| Crystal | Space group | Case | Method | Remark | Result |
|---|---|---|---|---|---|
| zinc-blende AlAs | F-43m | O on As's site next to Si on Al's site, in its lowest form at each charge | HSE | not checked against measurements | (+1/0) charge transition level above the VBM at -1.5% hydrostatic volume change 0.645 eV; (+1/0) charge transition level above the VBM at +1.5% hydrostatic volume change 0.690 eV; (+1/0) transition level above the valence band maximum under +2% biaxial (001) in-plane strain, for the lowest-energy orientation 0.561 eV; (+1/0) charge transition level above the VBM at -1% strain under uniaxial stress along [110], most favorable defect orientation 0.595 eV; (+1/0) charge transition level above the VBM at +1% strain under uniaxial stress along [110], most favorable defect orientation 0.639 eV |
| HfZrO4 | #7 | tungsten–aluminum defect pair (W(Hf)–Al(Zr)), atomically ordered alloy, global-minimum geometry for each charge state q | HSE | the supercell may bias an open shell's anisotropy; its two charges lie on unlike sites or axes; not checked against measurements | (0/-1) charge transition level above the VBM at -1.5% hydrostatic volume change 3.847 eV; (0/-1) charge transition level above the VBM at +1.5% hydrostatic volume change 3.709 eV; defect level E(0/-1) − E_v, (001) biaxial strain of -2% 3.941 eV; ε(0/-1) − E_VBM under [100] uniaxial stress at -1% strain 3.794 eV; ε(0/-1) − E_VBM under [100] uniaxial stress at +1% strain 3.750 eV |
| ZnO | - | tin–silver defect pair (Sn(Zn)–Ag(Zn)), ground-state structure at each charge state q | HSE | not checked against measurements | (+2/+1) charge transition level above the VBM at -1.5% hydrostatic volume change 0.391 eV; (+2/+1) charge transition level above the VBM at +1.5% hydrostatic volume change 0.426 eV; defect level E(+2/+1) − E_v, (001) biaxial strain of -2% 0.422 eV; defect level E(+2/+1) − E_v, (001) biaxial strain of +2% 0.400 eV; (+2/+1) charge transition level above the VBM at -1% strain under uniaxial stress along [100], most favorable defect orientation 0.409 eV; (+2/+1) charge transition level above the VBM at +1% strain under uniaxial stress along [100], most favorable defect orientation 0.416 eV |
| AlN | - | gallium–carbon defect pair (Ga(Al)–C(N)), ground-state structure at each charge state q | HSE | its two charges lie on unlike sites or axes; not checked against measurements | (0/-1) charge transition level above the VBM at -1.5% hydrostatic volume change 1.665 eV; (0/-1) charge transition level above the VBM at +1.5% hydrostatic volume change 1.640 eV; defect level E(0/-1) − E_v, (001) biaxial strain of -2% 1.831 eV; defect level E(0/-1) − E_v, (001) biaxial strain of +2% 1.517 eV; (0/-1) charge transition level above the VBM at -1% strain under uniaxial stress along [100], most favorable defect orientation 1.688 eV; (0/-1) charge transition level above the VBM at +1% strain under uniaxial stress along [100], most favorable defect orientation 1.633 eV |
| monoclinic ZrO2 | - | vacancy–niobium defect pair (Vac(O)–Nb(Zr)), ground-state structure at each charge state q | HSE | the supercell may bias an open shell's anisotropy; its two charges lie on unlike sites or axes; not checked against measurements | (+1/0) charge transition level above the VBM at -1.5% hydrostatic volume change 3.973 eV; (+1/0) charge transition level above the VBM at +1.5% hydrostatic volume change 3.895 eV; defect level E(+1/0) − E_v, (001) biaxial strain of -2% 4.085 eV; defect level E(+1/0) − E_v, (001) biaxial strain of +2% 3.810 eV; ε(+1/0) − E_VBM under [100] uniaxial stress at -1% strain 3.974 eV; ε(+1/0) − E_VBM under [100] uniaxial stress at +1% strain 3.885 eV |
| GaN | - | hydrogen–iron defect pair (H(i)–Fe(Ga)), ground-state structure at each charge state q | HSE | not checked against measurements | (+1/0) charge transition level above the VBM at -1.5% hydrostatic volume change 1.405 eV; (+1/0) charge transition level above the VBM at +1.5% hydrostatic volume change 1.386 eV; defect level E(+1/0) − E_v, (001) biaxial strain of -2% 1.347 eV; defect level E(+1/0) − E_v, (001) biaxial strain of +2% 1.238 eV; (+1/0) charge transition level above the VBM at -1% strain under uniaxial stress along [100], most favorable defect orientation 1.331 eV; (+1/0) charge transition level above the VBM at +1% strain under uniaxial stress along [100], most favorable defect orientation 1.346 eV |
| cubic BN | - | magnesium–beryllium defect pair (Mg(B)–Be(B)), ground-state structure at each charge state q | HSE | not checked against measurements | (0/-1) charge transition level above the VBM at -1.5% hydrostatic volume change 0.543 eV; (0/-1) charge transition level above the VBM at +1.5% hydrostatic volume change 0.522 eV; (0/-1) transition level above the valence band maximum under -2% biaxial (001) in-plane strain, for the lowest-energy orientation 0.497 eV; (0/-1) transition level above the valence band maximum under +2% biaxial (001) in-plane strain, for the lowest-energy orientation 0.380 eV; (0/-1) charge transition level above the VBM at -1% strain under uniaxial stress along [110], most favorable defect orientation 0.473 eV; (0/-1) charge transition level above the VBM at +1% strain under uniaxial stress along [110], most favorable defect orientation 0.489 eV |
| GaAs | - | molybdenum at an interstitial site, ground-state structure at each charge state q | HSE | - | (+2/+1) charge transition level above the VBM at -1.5% hydrostatic volume change 0.347 eV; (+2/+1) charge transition level above the VBM at +1.5% hydrostatic volume change 0.398 eV; (+2/+1) transition level above the valence band maximum under -2% biaxial (001) in-plane strain, for the lowest-energy orientation 0.261 eV; (+2/+1) transition level above the valence band maximum under +2% biaxial (001) in-plane strain, for the lowest-energy orientation 0.293 eV; (+2/+1) charge transition level above the VBM at -1% strain under uniaxial stress along [110], most favorable defect orientation 0.306 eV; (+2/+1) charge transition level above the VBM at +1% strain under uniaxial stress along [110], most favorable defect orientation 0.346 eV |